Simulation summary

Compound, Space group, System, Method, Remark, Result
SrCa4Te5, I4/mmm, temp. 600 K, r2SCAN+rVV10, -, phonon frequency below which 50% of the heat is carried for a grain size of 100 nm 61 cm⁻¹; phonon frequency below which 90% of the heat is carried for a grain size of 100 nm 100 cm⁻¹
PbSe2, Pa-3, -, r2SCAN+rVV10, -, cell volume per atom 30.8 Å3/atom
Sr4SbPO, I4mm, -, r2SCAN and r2SCAN+rVV10, -, clamped-ion dielectric permittivity ε(∞) 6.71; lattice contribution to the permittivity ε_latt 13.7; RI 2.59; optical birefringence 0.065; sub-bandgap reflectance 0.196; high-frequency polarizability α∞ 31.2 Å³ per formula unit
Mg3In2S6, R3, -, r2SCAN+rVV10 and r2SCAN, -, largest longitudinal component of the piezoelectric stress tensor in any direction 0.66 C/m2; maximum longitudinal piezoelectric strain constant 15.1 pC/N; largest shear piezoelectric strain coefficient 20.3 pC/N; hydrostatic charge coefficient dh (absolute value) 0.7 pC/N; max. longitudinal piezo voltage constant g 146 mV m/N; largest squared thickness coupling factor 6.6 %
CuGa5S8, C2, -, r²SCAN, signs depend on the cell's orientation, piezoelectric stress constant (e14) 0.03 C/m2; piezoelectric stress constant (e16) 0.06 C/m2; piezoelectric stress constant (e21) 0.10 C/m2; piezoelectric stress constant (e22) -0.03 C/m2; piezoelectric stress constant (e23) -0.11 C/m2; piezoelectric stress constant (e25) 0.01 C/m2
MgTi2O2(PO4)2, P21/c, -, r²SCAN, -, P–O nearest-neighbor distance 1.53 Å; Ti–O nearest-neighbor distance 1.73 Å; Mg–O nearest-neighbor distance 2.05 Å
LiTa3O8, C2/c, -, r²SCAN, -, √⟨u_a²⟩ of O at 298 K 0.081 Å; b-axis RMS displacement of O at 298 K 0.080 Å; r.m.s. amplitude of thermal vibration of O along the c-axis at T = 298 K 0.079 Å
YbRu2Ge2, I4/mmm, -, r²SCAN, -, Ru–Ge nearest-neighbor distance 2.42 Å; Yb–Ru nearest-neighbor distance 3.25 Å
2H-WSe2, -, temp. 300 K, r2SCAN+rVV10, -, median heat-carrier MFP 150 nm; v_median of heat-carrying phonons 2.6 km s⁻¹; median lifetime of the phonons responsible for heat conduction 48 ps
BaLaON, Pca21, -, r²SCAN, -, C44 31.6 GPa; C55 35.0 GPa; C66 7.7 GPa
IrGeP, Pmn21, electrons, HSE06 with spin–orbit coupling, -, Seebeck coefficient at 600 K and a carrier concentration of 1e+18 cm⁻³ -310 μV K⁻¹; Seebeck coefficient at 600 K and a carrier concentration of 1e+19 cm⁻³ -396 μV K⁻¹; Seebeck coefficient at 600 K and a carrier concentration of 1e+20 cm⁻³ -216 μV K⁻¹; Seebeck coefficient at 600 K and a carrier concentration of 1e+21 cm⁻³ -72 μV K⁻¹
In4P6N12S, Cm, -, r²SCAN, -, highest linear electro-optical (Pockels) coefficient 9.19 pm/V; maximum n³r 119 pm/V; largest n³r divided by the dielectric constant along the field 8.40 pm/V